{"formula": "Nb14Al28C35O", "sg": "R3", "case": "no spin", "xc": "r2SCAN", "density [g/cm³]": 4.71, "cohesive energy [eV/atom]": 6.22, "states at Fermi level [per eV per atom]": 0.136}